formula & case & theory & remark & result \\
\hline
reaction Rh(Me-amd)(CO)2* + H* → Rh(CO)2* + HMe-amd* on Rh(111) & HMe-amd: N,N'-dimethylacetamidine, Me-amd: N,N'-dimethylacetamidinate & rev-vdW-DF2 & this method missed its lab check; DFT didn't follow the whole path & transition-state energy relative to the separately adsorbed reactants 0.87 eV \\
cubic diamond (carbon) & H$_\text{i}$ center, charge 0, spin 1/2, about D3d symmetry, nucleus: H with 2 C at 1.13 Å, part of the defect, 1.13 Å from the atom with the most spin & HSE & - & ¹H Fermi contact coupling -119 MHz; axial component b of the ¹H hyperfine tensor (with A∥ = a + 2b) 78.7 MHz; atomic spin population (Voronoi partitioning) 0.113 electrons; integrated s spin density inside the atomic PAW sphere -0.023 electrons; N$_{p}$↑ − N$_{p}$↓ in the atom's PAW sphere 0.063 electrons \\
V–V pair (neutral atoms, isolated) & lowest electronic state found, unrestricted calculation & scalar-relativistic r2SCAN & - & mean-square total spin ⟨S²⟩ at a distance of 0.2 Å 0.41; mean-square total spin ⟨S²⟩ at a distance of 0.25 Å 2.01; mean-square total spin ⟨S²⟩ at a distance of 0.3 Å 2.01; mean-square total spin ⟨S²⟩ at a distance of 0.35 Å 2.00; mean-square total spin ⟨S²⟩ at a distance of 0.4 Å 2.00; mean-square total spin ⟨S²⟩ at a distance of 0.45 Å 2.02 \\
aqueous reaction Si(OCH3)3(CH2OC(O)(C(CH3)(=CH2))) + H2O → Si(OH)(OCH3)2(CH2OC(O)(C(CH3)(=CH2))) + CH3OH & in pure water, 1 M undissociated molecules, continuum solvation only & DLPNO-CCSD(T)/CBS//B3LYP-D4 plus ωB97M-V/SMD solvation & checked against only a few measurements & ΔG at 25 °C -12.4 kJ mol⁻¹ \\
melt-quenched amorphous InGaZnO$_{4}$ (quench rate 3 K/ps) & O atom (neighbours Ga at 1.88 Å (which has 4 O), Ga at 2.03 Å (5 O), In at 2.12 Å (5 O); 2.09 Å from the defect) at an O vacancy (charge +2; the missing O was bonded to 1 In, 1 Ga and 2 Zn; nearest metals Ga at 1.9 Å, In at 2.1 Å, Zn at 2.5 Å, Zn at 2.5 Å and In at 3.7 Å) & LAK on r2SCAN geometries & such values missed their lab check; a learned potential made the glass & electric quadrupole coupling constant C_Q of the O-17 nucleus 4.24 MHz; quadrupole asymmetry parameter η 0.81 \\
cleavage of hydrogen from surface-bound SiH$_{3}$I, with SiH$_{2}$I and H both staying adsorbed, on tetragonal WSi$_{2}$(112) terminated by silicon & - & harmonic transition-state theory on RPBE//rev-vdW-DF2 & DFT didn't follow the whole path; the reactant is unbound in this method, so this means little & log10(k$_{1}$/s⁻¹), forward step, T = 200 °C 9.2; log10(k$_{1}$/s⁻¹), forward step, T = 300 °C 9.7; log10(k$_{1}$/s⁻¹), forward step, T = 400 °C 10.1 \\
SiIOH on Si-terminated Mo$_{3}$Si(110) & - & rev-vdW-DF2 & - & nearest-neighbor distance from adsorbate Si to surface Si 2.40 Å; minimum bond length from adsorbed-species silicon to surface molybdenum 2.44 Å; minimum bond length from adsorbed-species iodine to surface molybdenum 2.97 Å; d(O–H) in the adsorbate 0.97 Å; d(O–Si) in the adsorbate 1.65 Å; d(Si–I) in the adsorbate 2.66 Å \\
a-InGaZnO (In:Ga:Zn = 1:3:2) & O atom (bonded to 1 In and 2 Ga; 3.04 Å from the defect) at an O vacancy (charge 0; the missing O was bonded to 2 In, 1 Ga and 1 Zn; nearest metals In at 1.4 Å, Ga at 1.6 Å, In at 2.5 Å, Zn at 2.6 Å and Ga at 3.7 Å) & r²SCAN & such values missed their lab check; a learned potential made the glass & electric quadrupole coupling constant C_Q of the O-17 nucleus 3.78 MHz; quadrupole asymmetry parameter η 0.22 \\
gas-phase reaction e + NiBr → Br⁺ + Ni + 2e & - & CCSD(T)//ωB97X-D3(BJ) & not checked against measurements; includes a large, rough spin-orbit shift & thermodynamic threshold (T = 0 K) 15.05 eV \\
adsorbate-free Cu(111) surface & ordered monolayer of the phosphonic acid C6H7O3P (R-PO(OH)2 → RPO3H* + ½ H2, R = phenyl), surface density 3.64 molecules per nm², 1 in each cell & rev-vdW-DF2 & this kind of calculation missed its lab check & monolayer thickness (top atom of the uncoated surface to top atom of the molecules, excluding H) 6.5 Å \\
a-InGaZnO (In:Ga:Zn = 1:2:1) & O atom (bonded to 1 In, 1 Ga and 2 Zn; 3.21 Å from the defect) at interstitial H (charge -1; as a hydroxyl; nearest metals Ga at 2.4 Å, In at 2.5 Å, Ga at 2.8 Å, Ga at 2.9 Å and In at 3.0 Å) & r²SCAN & such values missed their lab check; a learned potential made the glass; it may ionize in a larger cell; metals trap two of the electrons, and in HSE06 such forms are almost never as stable as charge +1; includes a lasting rearrangement of the glass & electric quadrupole coupling constant C_Q of the O-17 nucleus 2.32 MHz; quadrupole asymmetry parameter η 0.26 \\
am-In$_{2}$O$_{3}$ & O atom (bonded to 3 In; 1.80 Å from the defect) at interstitial H (charge +1; as a hydroxyl; nearest metals In at 2.6 Å, In at 2.6 Å, In at 2.9 Å, In at 3.0 Å and In at 3.2 Å) & r²SCAN & not checked against measurements; a learned potential made the glass; without the cell's charged background, about 0.2 eV higher per unit of positive charge; with the core hole its sign may differ & initial-state O 1s core-level shift (CLS) from the mean O binding energy in the defect-free film -0.17 eV; initial-state oxygen 1s core-electron binding energy minus that of the same atom without the defect 0.24 eV \\